Calculated properties

Calculations on TlGaFe₆ (P4/mmm, #123) (+0.75% biaxial strain in the (001) plane) with PBEsol yield an E_strained − E_unstrained of 0.553 meV atom⁻¹ and a mean in-plane normal stress in the tension-positive convention of 1.026 GPa.

With HISS, we obtain for AlZn₂Au₈ (C2/m, #12) (-3% biaxial strain in the (100) plane) a calculated bandgap energy of 0.0 eV.

With r2SCAN, we obtain for Ag₅FCl₄ (I4/mmm, #139) (on the lattice of Ag5FBr4) a mean nearest-neighbour distance of 2.636 Å and a Cl-site bond length averaged over the 5 nearest neighbours of 2.785 Å.

Calculations on In3Ga2As5 (C2) (+2.4% biaxial strain in the (100) plane) with r2SCAN yield an a of 13.33 Å, a lattice constant b of 6.077 Å, a lattice constant c of 9.575 Å, a density ρ of 5.334 g cm⁻³, a mean nearest-neighbour distance of 2.538 Å and a minimum first-shell distance around As of 2.487 Å.

Calculations on Co₄Pt₄Si₃Ge (Pm, #6) with r2SCAN yield a net magnetization of 0.4 Bohr magnetons per atom.

Calculations on full-Heusler AlFeCo₂ (+2.4% biaxial strain in the (110) plane) with PBEsol yield an atomic orbital magnetic moment (most magnetic element) of 0.052 μB, an E_strained − E_unstrained of 15.64 meV atom⁻¹ and a mean in-plane normal stress in the tension-positive convention of 9.057 GPa.

With PBEsol, we obtain for Sc2Mn2CSi2 (C2/m) (no spin) an average volume per atom of 14 Å³ per atom.

Calculations on C₃₄H₄₄ (P-1, #2) (at 4.5 GPa) with HISS (remark: doubtful) yield a hole effective mass (harmonic mean over directions) of 3.329 mₑ.